Q: What does hybrid DFT (HSE06) give for ZrBeLu2O6 in Cmc2_1, No. 36?
A: The theoretical lowest direct bandgap is 5.75 eV, the theoretical density is 8.01 g/cm3 and the E_compound − E_competing phases is 53 meV/atom.

Q: What does hybrid DFT (HSE06) give for Na2Si2O5 (sodium disilicate) in C2, No. 5?
A: The theoretical lowest direct bandgap is 5.83 eV, the theoretical density is 2.34 g/cm3 and the E_compound − E_competing phases is 56 meV/atom.
Measurements on Na2Si2O5 (monoclinic, P21/c) find a density of 2.6 g/cm³.

Task: estimate the hybrid DFT (HSE06) result for Au2LuAgCl6 in P-1, No. 2.
Answer: theoretical lowest direct bandgap 3.43 eV

Task: estimate the DFT (r2SCAN) result for CaBeVN3 in Cc.
Answer: theoretical lowest direct bandgap 1.48 eV